Computed values

formula  symmetry  case  method  remark  result  experiment
In2Sc5N7  #12  -  DFT (PBEsol)  -  mean In–neighbor distance (6 nearest neighbors) 2.310 Å  -
ordered AlP0.25As0.5Sb0.25  #25  -  DFT (PBE)  -  cell volume per atom 24.3 Å^3/atom  -
Sb3GaSe4Te2  -  substitutional Cl on the Se site (site 1 of 4) in a sheet, 1 in every 8 substituted  DFT (PBE)  doubtful: the k-mesh, or the interpolation on it, may be too coarse  lattice parameter along the a axis 4.076 Å; unit-cell edge length b 6.842 Å; thickness excluding van der Waals radii 8.412 Å; ΔA_atom/A_atom 0.723 %  -
BiSc3Se2Te3S  -  sheet  MACE-MPA-0 (machine-learned potential)  -  enthalpy of mixing from the two-dimensional end members BiSc3Se2Te4 and BiSc3Se2S4 of the same structure type -11.71 meV/atom  -
w-indium mononitride  -  (11-20) slab, 9.0 Å thick film  PBEsol+D3  -  ionization potential (IP) 5.33 eV  -
NiCuAl2  #10  substitutional Zn on the Al site (next to 6 Al, 2 Cu and 4 Ni), 1 in every 16 substituted  r2SCAN meta-GGA  doubtful: it includes the strain energy of another functional's geometry  energy of substitution 0.38 eV  -
AuCuSn2  #164  (10-10) slab, 3.7 Å thick film  PBE+D3  -  N(E) within ~0.2 eV of E_F 0.540 states/eV per atom  -
Mg4SO3  #221  -  revTPSS  -  calculated energy band gap 3.79 eV  -
ordered Sb2Te1.5Se1.5  #8  -  DFT-LDA  -  separation of the closest pair of atoms 2.763 Å  -
TiAu3  #139  (1 0 0) slab, 6.4 Å thick film  DFT (PBEsol)  doubtful: it includes the strain energy of another functional's geometry  surface energy 1.77 J/m²  -
ordered Ga0.5Al0.5Sb  #160  neutral Sb vacancy (next to 1 Al and 3 Ga), 28-atom supercell  DFT (PBE)  -  mean radial displacement of the defect's first coordination shell (positive outward) -0.135 Å; largest displacement of a host atom 0.653 Å  -
ordered Cd0.8Zn0.2Te  #160  (11-20) slab, 9.1 Å thick film  r2SCAN meta-GGA  -  surface energy 0.25 J/m²  -
ZrSnSe4  P2/m  sheet, 3 layers  DFT (PBE)  -  work function φ 5.81 eV  -
WTaS2Se2  P-6m2  neutral Li interstitial, 24-atom cell  DFT (PBE)  -  N(E) within ~0.4 eV of E_F 0.333 states/eV per atom  -
HfWC  P3m1  -  DFT (PBEsol)  -  cell volume per atom 13.8 Å^3/atom  -
zinc-blende HgSe  F-43m  -  DFT (PBE)  -  incompressibility 42 GPa  bulk modulus 53.8 GPa